DFT results

Zn4Se3O [Amm2] by SevenNet-l3i5 (machine-learned potential) → energy of mixing from ZnO and ZnSe in the P42/mnm structure 118.6 meV/atom